According to r2SCAN+rVV10, for the best-conducting or the mean polarisation, Ti4TaC4 (space group I4/m) (remark: above a zero of ε1 at 0.88 eV that is too damped to count) has an E_pl of the lowest plasmon mode (best-conducting or average polarization) of 21.94 eV.

According to HSE06, tetragonal Cd4ZnTe5 (space group I-4) has a calculated direct gap E_g^dir of 1.62 eV and a calculated fundamental gap including spin–orbit effects of 1.32 eV. As measured, Cd0.8Zn0.2Te (alloy, F-43m) has an optical gap of 1.57 eV (300 K, transmission cut-on energy, optical transmission).

At the r2SCAN with independent particles and G0W0's gap, where absorption reaches 1 per μm level, monoclinic MgCd2Te3 (space group Cc) (gap: G0W0, wavelength: 248, thickness: 500) shows an absorption onset (α = 1 μm⁻¹) of 2.48 eV.

At the r²SCAN level, tetragonal NaMg4Sn2(301) surface (space group P42/mnm) shows an E_surf of 0.6 J/m2.

At the r²SCAN level, inverse perovskite Yb3PbO shows a K_0 of 66 GPa.

At the r2SCAN+rVV10 level, ε-indium monoselenide (space group P-6m2) shows an area-normalized exfoliation energy of 15.4 meV Å⁻².

According to r²SCAN, YBO3 (space group Cmcm) has a κ_lat along the highest-conductivity axis (T = 300 K, r²SCAN) of 9.91 W/(m K).

According to r2SCAN's bands fitted to HSE06's (with spin-orbit coupling), GaS2 (space group P-1) has a band gap used in the calculation (HSE06 with spin-orbit coupling) of 2.15 eV.